Q: What does DFT-r2SCAN give for CaCu2S2 (calcium copper sulfide) [P-3m1]?
A: The net magnetic moment μ is 0.00 μB per atom.

Task: estimate the DFT-r2SCAN result for V2O5 (vanadium oxide) [C2/m].
Answer: calculated density 3.38 g/cm³ and cohesive energy (E_coh) 5.83 eV/atom
When V2O5 (Pmmn) is measured, the cohesive energy is 5.6292 eV per atom (0 K). When V2O5 (α, Pmmn) is measured, the density is 3.4 g/cm³.

Q: What does DFT-PBE give for Cu2 Li5 O13 [P1]?
A: The maximum local moment m_max is 0.41 μ_B, the volume magnetization μ0M is 0.05 T, the magnitude of the spin polarisation of the Fermi-level density of states is 3 % and the energy advantage of parallel spin alignment over the best alternative arrangement is -2 meV per magnetic atom.

Task: estimate the DD-r²SCANH with spin-orbit coupling result for Bi2 O2 Se1 [I4/mmm].
Answer: calculated E_gap 1.00 eV

Q: What does PBEsol+DMFT at 600 K with a fixed double counting give for ZrMn2Pt3Sb3 (zirconium manganese platinum antimonide) [Imm2] (double counting: fixed, kelvin: 600)?
A: The magnetic-ion contribution to the states at the poorer edge of the DMFT gap (0 if there is no gap or a wide band sets it) is 0.0 %.

Task: estimate the r²SCAN+rVV10 result for C1 O2 Zr2 [P-3m1].
Answer: net magnetic moment μ 0.00 μB per atom

Task: estimate the r²SCAN+U+rVV10 result for Br2 Cl7 Fe2 K3 [C2].
Answer: maximum local moment m_max 3.94 μ_B, volume magnetization μ0M 0.00 T and energy advantage of parallel spin alignment over the best alternative arrangement -66 meV per magnetic atom

Task: estimate the DFT-HSE06 result for anti-Ruddlesden-Popper Sr4P2O [I4/mmm].
Answer: calculated E_gap 1.94 eV

Task: estimate the DFT-r2SCAN result for O6 Sb1 Sr1 Ta1 [P312].
Answer: net magnetic moment μ 0.00 μB per atom

Q: What does DFT-r2SCAN give for PtAl2Te4 (platinum aluminum telluride) [I4/m]?
A: The mean atomic volume is 30.4 Å³ per atom.

Task: estimate the DFT-r2SCAN result for intermetallic LiCoNiSn [F-43m] (no spin).
Answer: mean atomic volume 12.9 Å³ per atom

Q: What does DFT-r2SCAN give for CaLaReC2 [Pnma]?
A: The net magnetic moment μ is 0.00 μB per atom.

Task: estimate the DFT-HSE06 result for BaNiS2 (barium nickel sulfide) [I212121].
Answer: calculated E_gap 2.31 eV

Q: What does DFT-r2SCAN give for BaNi2S2 (barium nickel sulfide) [I4/mmm] (remark: the magnetic order is undecided)?
A: The maximum local moment m_max is 0.92 μ_B, the volume magnetization μ0M is 0.26 T, the magnitude of the spin polarisation of the Fermi-level density of states is 100 % and the energy advantage of parallel spin alignment over the best alternative arrangement is 1 meV per magnetic atom.

Task: estimate the r²SCAN+rVV10 result for Bi2 S2 Se1 [R-3m].
Answer: formation energy -0.41 eV/atom

Task: estimate the DFT-HSE06 result for Ca2CrN3 [P-1].
Answer: calculated smallest valence-to-conduction band separation at the same k-point 2.14 eV

Task: estimate the DFT-r2SCAN result for FeMoO4 (iron molybdenum oxide) [P2/c].
Answer: mean atomic volume 12.0 Å³ per atom

Q: What does DFT-r2SCAN give for intermetallic LiCr2Be3 [P63/mmc]?
A: The net magnetic moment μ is 0.00 μB per atom.

Q: What does DFT-PBE give for Ti2BeSi2 [Immm]?
A: The mean atomic volume is 13.7 Å³ per atom.

Q: What does r²SCAN+U give for Fe2CrO4 (iron chromium oxide) [Imma]?
A: The formation energy is -1.90 eV/atom.

Task: estimate the r²SCAN+U result for CeZnF6 (cerium zinc fluoride) [Fm-3m].
Answer: bulk elastic modulus 80 GPa

Task: estimate the r²SCAN+rVV10 result for VBr3 (vanadium bromide) [C2/m].
Answer: calculated density 4.40 g/cm³ and cohesive energy (E_coh) 3.50 eV/atom
As measured, VBr3 (BiI3 type, R-3) has a density of 4.2 g/cm³ (298 K, pycnometer). As measured, VBr3 (R-3) has a cohesive energy of 3.36 eV per atom (heats of formation).

Task: estimate the DFT-r2SCAN result for La2TaN2 (lanthanum tantalum nitride) [P4/nmm].
Answer: bulk elastic modulus 133 GPa

Task: estimate the DFT-r2SCAN result for MgPt(CN)2 [Amm2].
Answer: mean atomic volume 14.5 Å³ per atom